First-principles data

- silicon carbide (P63mc, no. 186), substitutional W on the Si site at the C core of the basal 90° Shockley partial dislocation, 4H polytype, Burgers vector 1/3⟨1-100⟩, line along ⟨11-20⟩, glide plane (0001), core structure: glide set, with the double-period reconstruction, one defect per 12.3 Å of line: HSE06 on r2SCAN geometries (remark: the same calculation in r2SCAN missed its lab check in Si) defect–dislocation interaction energy at EF = Eg/2 above the VBM, attraction counted as positive, charge 0 at the core and +1 in bulk 1.98 eV, defect–dislocation interaction energy at defect charge q = +2, with attraction counted as positive 0.80 eV, defect–dislocation interaction energy at defect charge q = +1, with attraction counted as positive 1.10 eV, defect–dislocation interaction energy at defect charge q = 0, with attraction counted as positive 2.10 eV
- tantalum (Im-3m, no. 229), W substituting for Ta at a ⟨100⟩ edge dislocation, slip vector ⟨100⟩ on (011), line sense along ⟨011⟩, one defect per 9.3 Å of dislocation length: r2SCAN on PBEsol geometries (remark: this method missed its lab check) dislocation binding energy Eb (Eb > 0 means attraction) 0.14 eV
- silicon (Fd-3m, no. 227), substitutional Tl on the Si site at a perfect screw dislocation, Burgers vector 1/2⟨110⟩, line along ⟨110⟩, core structure: glide set, reconstructed with a double period, one defect per 15.4 Å of line: HSE06 on r2SCAN geometries (remark: the same calculation in r2SCAN missed its lab check) dislocation binding energy for a Fermi level 0.22 eV above the valence band maximum, positive if attractive 0.87 eV, dislocation binding energy for a Fermi level 0.95 eV above the valence band maximum, positive if attractive 0.56 eV
- GaSb (F-43m), interstitial Zn at the Sb core of the 30° Shockley partial, Burgers vector 1/6⟨112⟩, line along ⟨110⟩, glide plane (111), core structure: glide set, with its core atoms paired along the line, one defect per 17.3 Å of line: HSE06 on r2SCAN geometries (remark: the same calculation in r2SCAN missed its lab check in Si; an electronic state is unsure) dislocation binding energy for a Fermi level 0.1 eV above the valence band maximum, positive if attractive 1.05 eV, dislocation binding energy for a Fermi level 0.65 eV above the valence band maximum, positive if attractive 1.05 eV
- gallium arsenide (F-43m, no. 216), antimony on the arsenic sublattice at the As-core 90° Shockley partial dislocation, Burgers vector 1/6⟨112⟩, line along ⟨110⟩, glide plane (111), core structure: glide set, with the double-period reconstruction, one defect per 16.0 Å of line: r2SCAN meta-GGA (remark: this method missed its lab check in Si) defect–dislocation interaction energy at defect charge q = 0, with attraction counted as positive 0.35 eV
- AlN (P63mc), Fe on Al's site at the threading mixed (a+c) dislocation, Burgers vector 1/3⟨11-23⟩, line along [0001], glide plane (1-100), lowest core structure found, one defect per 10.0 Å of line: r2SCAN meta-GGA (remark: this method missed its lab check in Si; may not be converged with the cell's size) dislocation binding energy for a Fermi level 0.9 eV above the valence band maximum, positive if attractive 1.62 eV, dislocation binding energy for a Fermi level 3.58 eV above the valence band maximum, positive if attractive 2.01 eV
- Ge (Fd-3m), Ti on Ge's site at the 90° Shockley partial, Burgers vector 1/6⟨112⟩, line along ⟨110⟩, glide plane (111), core structure: glide set, with the double-period reconstruction, one defect per 16.1 Å of line: dielectric-dependent r2SCAN hybrid on r2SCAN geometries (remark: the same calculation in r2SCAN missed its lab check in Si; an electronic state is unsure) defect–dislocation interaction energy at defect charge q = -1, with attraction counted as positive 1.26 eV
- InP (F-43m), In vacancy at the In core of the Lomer edge dislocation, Burgers vector 1/2⟨110⟩, line along ⟨110⟩, glide plane (001), core structure: 5/7 ring, one defect per 16.7 Å of line: HSE06 on r2SCAN geometries (remark: the same calculation in r2SCAN missed its lab check in Si; may be much too strong, as the cell's other dislocations add to the shear; includes the potential of a charged line, which depends on the cell; the crystal between the cell's cores is strongly sheared; a neighbour fills the vacancy at the core or in the bulk) dislocation binding energy for a Fermi level 0.59 eV above the valence band maximum, positive if attractive 2.38 eV, dislocation binding energy for a Fermi level 0.91 eV above the valence band maximum, positive if attractive 2.38 eV
- Pt (Fm-3m), Os on Pt's site at the 1/2⟨110⟩ 60° dislocation, Burgers vector 1/2⟨110⟩, line along ⟨110⟩, glide plane (111), one defect per 8.3 Å of line: DFT (PBEsol) (remark: the same calculation in r2SCAN missed its lab check in other metals; only the best place tried, as it's hardly bound or is repelled) dislocation binding energy Eb (Eb > 0 means attraction) -0.01 eV
- Nb (Im-3m), interstitial O at the 1/2⟨111⟩ 71° mixed dislocation, Burgers vector 1/2⟨111⟩, line along ⟨111⟩, glide plane (110), one defect per 8.5 Å of line: r2SCAN on PBEsol geometries (remark: this method missed its lab check in other metals) dislocation binding energy Eb (Eb > 0 means attraction) 0.13 eV
- cadmium telluride (F-43m, no. 216), sodium on the cadmium sublattice at the Cd-core 30° Shockley partial dislocation, Burgers vector 1/6⟨112⟩, line along ⟨110⟩, glide plane (111), core structure: glide set, unreconstructed, one defect per 18.5 Å of line: r2SCAN meta-GGA (remark: this method missed its lab check in Si; includes the potential of a charged line, which depends on the cell) defect–dislocation interaction energy at defect charge q = -1, with attraction counted as positive 0.69 eV
- aluminum arsenide (F-43m, no. 216), Be substituting for Al at the Al-core 60° perfect dislocation, Burgers vector 1/2⟨110⟩, line along ⟨110⟩, glide plane (111), core structure: glide set, with a 5/7 ring and a single period, one defect per 16.1 Å of line: r2SCAN meta-GGA (remark: this method missed its lab check in Si; includes the potential of a charged line, which depends on the cell) dislocation binding energy for a Fermi level 0.4 eV above the valence band maximum, positive if attractive 0.93 eV, dislocation binding energy for a Fermi level 1.21 eV above the valence band maximum, positive if attractive 0.51 eV